With r2SCAN meta-GGA, we obtain for Li<sub>2</sub>PtC<sub>2</sub> (space group #164) (-0.5% uniaxial deformation along [11-20]) a unit-cell parameter a of 3.855 angstrom, a lattice constant c of 5.188 angstrom, a density of 5.825 g cm⁻³, an average nearest-neighbor distance of 1.806 angstrom, a shortest bond length from C to its first coordination sphere of 1.261 angstrom and a maximum first-shell bond length around carbon of 1.261 angstrom.
Calculations on Ti<sub>5</sub>HfCN<sub>5</sub> (space group #8) (+1% uniaxial deformation along [100]) with DFT (PBE) yield a unit-cell parameter a of 13.51 angstrom, a b lattice parameter of 3.047 angstrom, a lattice constant c of 6.095 angstrom, a density of 6.807 g cm⁻³, an average nearest-neighbor distance of 2.118 angstrom and a shortest bond length from Hf to its first coordination sphere of 2.194 angstrom.
With DFT (PBEsol), we obtain for TaOTe (space group #31) (at p = 2.5 GPa) a unit-cell parameter a of 3.533 angstrom, a b lattice parameter of 5.275 angstrom, a lattice constant c of 5.566 angstrom, a density of 10.39 g cm⁻³, an average nearest-neighbor distance of 2.282 angstrom and a shortest bond length from O to its first coordination sphere of 2.039 angstrom.
With DFT (PBEsol), we obtain for NaBaCeSbO6 (space group #216) a unit-cell parameter a of 8.388 angstrom, a density of 5.831 g cm⁻³ and an average nearest-neighbor distance of 2.206 angstrom.
With rev-vdW-DF2, we obtain for ordered MoS0.25Se0.25Te1.5 (space group #6) a unit-cell parameter a of 5.978 angstrom, a b lattice parameter of 3.457 angstrom, a lattice constant c of 13.87 angstrom, a density of 7.305 g cm⁻³, an average nearest-neighbor distance of 2.605 angstrom and a ∠(a, c) of the conventional cell of 90.03 degrees.
Calculations on ordered Ge<sub>1.5</sub>Si<sub>1.5</sub>N<sub>4</sub> (space group #6) (under biaxial strain of +0.75% in the (100) plane) with DFT (PBEsol) yield a unit-cell parameter a of 7.804 angstrom, a b lattice parameter of 3.018 angstrom, a lattice constant c of 7.891 angstrom, a density of 4.270 g cm⁻³, an average nearest-neighbor distance of 1.768 angstrom and a shortest bond length from Ge to its first coordination sphere of 1.818 angstrom.
With r2SCAN meta-GGA, we obtain for Be2Mo (space group Fd-3m) (at 9 GPa) a unit-cell parameter a of 6.205 angstrom, a density of 6.337 g cm⁻³, an average nearest-neighbor distance of 2.320 angstrom and a ⟨d<sub>NN</sub>⟩ (Mo site, 16-fold coordination) of 2.601 angstrom. In the lab, Be2Mo (P63/mmc) at ambient pressure shows a density of 6.058 g/cm³ (X-ray density).
With DFT (PBE), we obtain for Ga5NP4 (space group R3m) a unit-cell parameter a of 3.779 angstrom, a lattice constant c of 46.17 angstrom, a density of 4.245 g cm⁻³ and an average nearest-neighbor distance of 2.258 angstrom.